{"formula": "AlN6Sc3Y2", "sg": "P3m1, No. 156", "case": "neutral yttrium-on-scandium antisite defect (Y_Sc) (site 3 of 3), vs. pure elements, 36 atoms/cell", "xc": "RPBE", "remark": "doubtful: it includes the strain energy of another functional's geometry", "energy of formation [eV]": 1.17}
{"formula": "As2In4PSb", "sg": "P3m1, No. 156", "case": "neutral indium vacancy (V_In) (next to 3 As and 1 Sb), vs. pure elements, 32 atoms/cell", "xc": "DFT (r2SCAN)", "remark": "doubtful", "energy of formation [eV]": 3.10}
{"formula": "nevskite (BiSe)", "case": "antimony incorporated on the bismuth sublattice (Sb_Bi) (site 2 of 3), 16.7% Sb doping", "xc": "revPBE+D3(BJ)", "computed energy of the lowest unoccupied state relative to the highest occupied state [eV]": 0.000}
{"formula": "zinc-blende MgSe", "sg": "F-43m, No. 216", "observed": "band gap = 4.05 eV (zinc blende, 300 K)", "xc": "PBE+D3", "computed Eg (direct) [eV]": 2.407}
{"formula": "Al4CdO8Zn", "sg": "F-43m, No. 216", "case": "neutral aluminum vacancy (V_Al), supercell of 28 atoms", "xc": "DFT (r2SCAN)", "net spin magnetisation per cell [μB]": 3, "maximum local spin moment [μB]": 0.478}
{"formula": "GeLi4OS3", "sg": "Cmc2_1, No. 36", "xc": "DFT-PBE", "remark": "doubtful: the cell and its end members may not have kept one structure", "formation energy referenced to the Cmcm phases of Li4GeO4 and Li4GeS4 [meV atom⁻¹]": 55.10}
{"formula": "CuO", "sg": "P42/mmc", "case": "(101) surface, 10.0 Å film", "xc": "PET-OMat-S (machine-learned potential)", "E_surf [J/m^2]": 0.67}
{"formula": "β1-NiZn", "xc": "RPBE", "computed energy band gap [eV]": 0.00}
{"formula": "GaInN2", "sg": "P3m1, No. 156", "case": "neutral indium vacancy (V_In) (site 2 of 3), vs. pure elements, 36 atoms/cell", "xc": "DFT-PBEsol", "energy of formation [eV]": 6.18}
{"formula": "Hf2GeSiO8", "sg": "C2", "case": "Ta substituting for Hf (site 2 of 2), 1 in 4", "xc": "DFT (r2SCAN)", "cell length a [Å]": 6.766, "cell length b [Å]": 10.35, "cell length c [Å]": 4.784, "⟨d⟩ from the doped site to its 8 NNs [Å]": 2.168, "volume change per atom [%]": -0.648}
{"formula": "LaSbTe", "sg": "P4/nmm, No. 129", "case": "neutral antimony vacancy (V_Sb), vs. pure elements, 24 atoms/cell", "xc": "DFT (r2SCAN)", "remark": "doubtful", "energy of formation [eV]": 1.41}
{"formula": "TaSbO5", "sg": "Pm", "xc": "DFT-PBEsol", "computed energy band gap [eV]": 1.52}